Simulation summary

cubic AsS3 (space group I2_13); r2SCAN+rVV10; volume per atom: 25 Å^3/atom
orthorhombic Sc2TiO5 (space group Cmcm); r2SCAN+rVV10; net magnetic moment μ: 0.0 μ_B/atom
tetragonal Y2O2Te (space group I4/mmm); r2SCAN+rVV10; volume per atom: 19 Å^3/atom
monoclinic Ca3GeSe2S2 (space group Cc); r2SCAN; net magnetic moment μ: 0.0 μ_B/atom